Ti–O bond cleavage in Ti(OH)$_3$-OTi(OH)$_3$ (a cluster model of TiO$_2$) by H$_2$SO$_4$ in aqueous solution (via initial addition of the incoming ligand to the metal, 1 M etchant as a preformed complex, 3 added explicit waters) was studied in ωB97M-V/C-PCM//B3LYP-D4 (remark: this method missed its lab check; the change with temperature is unreliable; a lower path may exist; the metal has fewer neighbors than in many solids, so may react far more easily than its film; the metal may hold too few waters; ωB97M-V's barriers on metals are below measured ones; forms with a further bridge, which can be much lower, were left out), where its common logarithm of the transition-state theory (TST) rate per bond per second with 1 molar pre-associated etchant at 80 °C equals 5.2 and its common logarithm of the transition-state theory (TST) rate per bond per second with 1 molar pre-associated etchant at 160 °C equals 6.3.
Within ωB97M-V/C-PCM//B3LYP-D4, the H$_2$SO$_4$-aided aqueous reaction of water with the SiO$_2$ model cluster Si(OH)$_2$F-OSiH$_3$ that breaks the Si–O bond (extra explicit H2O: 3, etchant: 1 mol/L, preassociated, mechanism: associative) (remark: this method missed its lab check; the change with temperature is unreliable) is found to have a common logarithm of the transition-state theory (TST) rate per bond per second with 1 molar pre-associated etchant at 80 °C of 0.5 and a common logarithm of the transition-state theory (TST) rate per bond per second with 1 molar pre-associated etchant at 160 °C of 0.8.
Si–O hydrolysis (cluster: SiF$_3$-OSi(OH)F$_2$, model for: SiO$_2$, reagent and solvent: water) (associative pathway in pure water, 3 extra explicit H2O) was studied in LC-ωPBE-D3(BJ)/SMD//B3LYP-D4 (remark: this method missed its lab check; the change with temperature is unreliable), where its log10 of the pseudo-first-order Eyring rate constant per bond in s⁻¹ at 80 °C in pure water equals 8.6 and its log10 of the pseudo-first-order Eyring rate constant per bond in s⁻¹ at 160 °C in pure water equals 7.7.
Within ωB97M-V/C-PCM//B3LYP-D4, the aqueous cleavage of the Hf-O bond of Hf(OH)3-OZr(OH)3 (a cluster model of doped or mixed HfO2) by OH⁻ (hydrolysis in 1 M etchant with 3 extra explicit solvent waters) (remark: this method missed its lab check; the change with temperature is unreliable; the metal has fewer neighbors than in many solids, so may react far more easily than its film; the metal may hold too few waters; ωB97M-V's barriers on metals are below measured ones; forms with a further bridge, which can be much lower, were left out) is found to have a lg(k/s⁻¹) per bond from Eyring theory at 80 °C and c(etchant) = 1 mol/L of 3.3.
the oxidation of the Ge–H bond in the SiGe cluster model Ge(SiH$_3$)$_2$F–H by HO$_2$⁻ in water (1 M etchant, +3 explicit H2O, multi-step oxidation) was studied in r2SCAN-D4/SMD//B3LYP-D4 (remark: this method missed its lab check; the change with temperature is unreliable; ωB97M-V's barriers for Ge and SiGe are far above those from measured etch rates), where its lg(k/s⁻¹) per bond from Eyring theory at 80 °C and c(etchant) = 1 mol/L equals 2.2.
the wet-etch step in which aqueous HF$_2$⁻ breaks the Ge-O bond of the SiGe oxide model GeF$_3$-OSiH$_3$ (3 extra explicit H2O, [etchant] = 1 M, associative pathway) was studied in ωB97M-V/C-PCM//B3LYP-D4 (remark: this method missed its lab check; the change with temperature is unreliable), where its lg(k/s⁻¹) per bond from Eyring theory at 80 °C and c(etchant) = 1 mol/L equals 5.5.
the aqueous oxidation of the Si-Si bond of SiF2-Si on an edge of a ten-atom cage cut from silicon and capped with H, as on a (100) face (a cluster model of silicon) by peracetic acid (1 M etchant, +3 explicit H2O, multi-step oxidation) was studied in r2SCAN-D4/SMD//B3LYP-D4 (remark: this method missed its lab check; the change with temperature is unreliable), where its lg(k/s⁻¹) per bond from Eyring theory at 80 °C and c(etchant) = 1 mol/L equals 6.8.
the aqueous cleavage of the B-O bond of [B(OH)3-OSiH3]⁻ (a cluster model of borosilicate glass) by water (helped by H3PO4) (dissociative route in 1 M etchant with 3 extra explicit solvent waters) was studied in LC-ωPBE-D3(BJ)/SMD//B3LYP-D4 (remark: this method missed its lab check; the change with temperature is unreliable), where its lg(k/s⁻¹) per bond from Eyring theory at 80 °C and c(etchant) = 1 mol/L equals 5.8 and its lg(k/s⁻¹) per bond from Eyring theory at 160 °C and c(etchant) = 1 mol/L equals 7.0.
Within r2SCAN-D4/SMD//B3LYP-D4, the aqueous cleavage of the Sn-O bond of Sn(OH)3-OGa(OH)2(H2O) (a cluster model of an oxide of In, Ga, Zn or Sn, such as IGZO or ITO) by HF (3 further explicit waters, etchant at 1 mol/L, a path on which the metal first binds the new group) (remark: this method missed its lab check; the change with temperature is unreliable; the metal has fewer neighbors than in many solids, so may react far more easily than its film; the metal may hold too few waters; ωB97M-V's barriers on metals are below measured ones; forms with a further bridge, which can be much lower, were left out) is found to have a lg(k/s⁻¹) per bond from Eyring theory at 80 °C and c(etchant) = 1 mol/L of 5.0.
the attack of HF$_2$⁻ on Si(OH)$_3$-CH(SiH$_3$)$_2$ (a cluster representing SiC or SiCO) with Si–C cleavage in water (3 extra explicit H2O, [etchant] = 1 M, associative pathway) was studied in LC-ωPBE-D3(BJ)/SMD//B3LYP-D4 (remark: this method missed its lab check; the change with temperature is unreliable), where its lg(k/s⁻¹) per bond from Eyring theory at 80 °C and c(etchant) = 1 mol/L equals -9.0.
the aqueous cleavage of the Ti-N bond of Ti(NH2)3-NHTi(NH2)3 (a cluster model of a nitrogen-rich nitride of Ti) by HO2⁻ (keeping its O-O bond) (direct mechanism with no adduct intermediate, 3 additional explicit waters, etchant concentration 1 mol/L) was studied in ωB97M-V/C-PCM//B3LYP-D4 (remark: this method missed its lab check; the change with temperature is unreliable; the metal has fewer neighbors than in many solids, so may react far more easily than its film; the metal may hold too few waters; ωB97M-V's barriers on metals are below measured ones; forms with a further bridge, which can be much lower, were left out), where its lg(k/s⁻¹) per bond from Eyring theory at 80 °C and c(etchant) = 1 mol/L equals 10.9.
the aqueous cleavage of the Si-Si bond of Si(OH)-Si under the dimer of a nine-atom cage cut from Si(100) and capped with H (a cluster model of silicon) by F⁻ (3 further explicit waters, etchant at 1 mol/L, associative path) was studied in PBE0-D3(BJ)/SMD//B3LYP-D4 (remark: this method missed its lab check; the change with temperature is unreliable), where its lg(k/s⁻¹) per bond from Eyring theory at 80 °C and c(etchant) = 1 mol/L equals 2.8.
Within PBE0-D3(BJ)/SMD//B3LYP-D4, attack by HF(aq) on the SiON model cluster SiF$_3$-OSi(NH$_2$)$_3$ with rupture of the Si–O bond (3 extra explicit H2O, [etchant] = 1 M, associative pathway) (remark: this method missed its lab check; the change with temperature is unreliable) is found to have a lg(k/s⁻¹) per bond from Eyring theory at 80 °C and c(etchant) = 1 mol/L of 6.5.
the aqueous oxidation of the Si-Si bond of Si(OSiH3)(SiH3)(OH)-SiH3 (a cluster model of silicon with oxygen) by peracetic acid (1 M etchant, +3 explicit H2O, multi-step oxidation) was studied in PBE0-D3(BJ)/SMD//B3LYP-D4 (remark: this method missed its lab check; the change with temperature is unreliable), where its lg(k/s⁻¹) per bond from Eyring theory at 80 °C and c(etchant) = 1 mol/L equals 0.6.
Si–O bond cleavage in Si(OSiH$_3$)F$_2$-OSiH$_3$ (a cluster model of SiO$_2$) by HF in aqueous solution (4 extra explicit H2O, [etchant] = 1 M, associative pathway) was studied in ωB97M-V/C-PCM//B3LYP-D4 (remark: this method missed its lab check; the change with temperature is unreliable), where its lg(k/s⁻¹) per bond from Eyring theory at 80 °C and c(etchant) = 1 mol/L equals 2.5.
Si–H bond cleavage in the silicon cluster model Si(SiH$_3$)F$_2$-H by HF$_2$⁻ in aqueous solution (3 extra explicit H2O, [etchant] = 1 M, associative pathway) was studied in LC-ωPBE-D3(BJ)/SMD//B3LYP-D4 (remark: this method missed its lab check; the change with temperature is unreliable), where its lg(k/s⁻¹) per bond from Eyring theory at 80 °C and c(etchant) = 1 mol/L equals 5.3.